DFT results

With DFT (r2SCAN), we obtain for Ni5Zn2AlB2 (space group P4/mbm) a formation energy of -0.3 eV/atom.
With r2SCAN+rVV10 shifted to the HSE06 gap, we obtain for YZnCl5 (space group C2/c) a refractive index at long wavelengths of 1.77, an electronic permittivity of 3.12, a refractive index at 589 nm of 1.80, a birefringence at long wavelengths of 0.032, a birefringence at 589 nm of 0.035 and a Abbe number of 38.
Calculations on Cs4MnCl6 (space group Cc) with r2SCAN+U+rVV10 yield an energy above hull of 66 meV/atom and a density of 3.41 g/cm³.
With DFT (r2SCAN), we obtain for Gd2Pd2O5 (space group P42/m) a computed band gap of 1.5 eV.
With DFT (r2SCAN), we obtain for Ti2NbV (space group F-43m) an interband ε2 (3 eV) of 17 and an interband ε2 (5 eV) of 9.0.
With DFT (r2SCAN), we obtain for Ta8Rh (space group I4/mmm) a bulk modulus of 216 GPa.
Calculations on MgPtCl6 (space group C2/m) with r2SCAN+rVV10 yield a hole density of states mass of 4.5 m_e, an effective density of valence states at 300 K of 2.4e+20 per cm³ and a distance to the next valence band of 0.52 eV.
With DFT (r2SCAN), we obtain for SrTaRh2 (space group P4/mmm) a resistivity times mean free path along worst axis of 19.3 ×10⁻¹⁶ Ω m².
With DFT (r2SCAN), we obtain for VMn5Al4 (space group P4/mmm) a volume of 14 Å³/atom.
Calculations on MgTi2O2(PO4)2 (space group Fdd2) with DFT (r2SCAN) yield an energy above hull of 91 meV/atom, a cohesive energy of 5.92 eV/atom and a density of 3.20 g/cm³.
With hybrid DFT (HSE06), we obtain for Na3Tl3MgCl8 (space group R-3m) a computed least direct gap of 4.21 eV, a computed band gap with spin-orbit coupling of 3.62 eV and a computed least direct gap with spin-orbit coupling of 4.01 eV.
With DFT (r2SCAN), we obtain for BaYMnS4 (space group P-1) a hole mass (at 11° from the normal to the ab plane) of 1.9 m_e, a hole mass (at 6° from b) of 8.9 m_e and a hole mass (at 10° from the normal to the bc plane) of 13 m_e.
With r2SCAN+U, we obtain for AcMn3Cr4O12 (space group Im-3) a largest spin moment within a sphere of 3.39 μB.
With DFT (r2SCAN), we obtain for SrPd4Pt2 (space group I4/mmm) a mean Bader basin volume (Sr) of 16.0 Å³, a mean Bader basin volume (Pd) of 17.3 Å³ and a mean Bader basin volume (Pt) of 18.5 Å³.
With r2SCAN+U, we obtain for Mn2ScInO6 (space group R3) a shear modulus of 74.9 GPa, a Young's modulus of 197 GPa, a Poisson ratio of 0.31, a density of 5.43 g/cm³, a hydrostatic bulk modulus of 171 GPa and a universal anisotropy index of 0.12.
Calculations on La4Hf3O12 (space group P-1) with r2SCAN with spin–orbit coupling yield a valence spin splitting of 0.00 meV, a valence spin splitting coefficient α of 0.00 eV Å, a conduction spin splitting of 0.00 meV and a conduction spin splitting coefficient α of 0.00 eV Å.